Calculated properties

Mo-site Re in amorphous MoN (mean over sites) was studied in RPBE on r2SCAN geometries (remark: not checked against measurements; a learned potential made the glass; only 1 site gave a value; sites were chosen for an easy hop of the host's atom), where its defect-pair binding energy with a neighbouring V_Mo (positive: attractive, negative: repulsive) equals 0.27 eV and its excess activation energy of vacancy-mediated hopping over Mo's own (hop barrier difference less vacancy binding) equals -0.08 eV. Mg on Mo's site in amorphous Mo2C (mean over sites) was studied in PBEsol on r2SCAN geometries (remark: not checked against measurements; a learned potential made the glass; only 2 sites gave a value; sites were chosen for an easy hop of the host's atom), where its defect-pair binding energy with a neighbouring V_Mo (positive: attractive, negative: repulsive) equals 0.55 eV, its hopping barrier to a neighbouring vacant Mo site equals 0.21 eV and its excess activation energy of vacancy-mediated hopping over Mo's own (hop barrier difference less vacancy binding) equals -1.48 eV.